Simulation summary

We ran HSE06@PBE on Rb2PbO3 (Cmcm) (in the Cs2PbO3 lattice) and found that its theoretical band gap is 2.6 eV.
We ran HSEsol on Sr2MgReO6 (Fm-3m) and found that its theoretical band gap is 0.0 eV.
We ran AM05 on CuAlTe2 (Amm2) and found that its theoretical band gap is 0.0 eV. Experimentally, CuAlTe2 (I-42d) has a band gap of 2.06 eV.
We ran rev-vdW-DF2 on PtSnV2Se8 (P3m1) (+2% biaxial strain in the (0001) plane) and found that its theoretical band gap is 0.0 eV.
We ran r2SCAN on Au6AsPO8 (P23) (in the Ag6AsPO8 lattice) and found that its theoretical band gap is 0.0 eV.
When Sn2GeSiO8 (Cmmm) (-1% biaxial strain in the (010) plane) is calculated with LAK, the theoretical band gap is 2.8 eV.
When a sheet of NbTe2 (+1.2% biaxial strain in its plane) is calculated with rSCAN, the theoretical band gap is 0.0 eV.
When MgCdH3F (Amm2) is calculated with PBE, the theoretical band gap is 1.8 eV.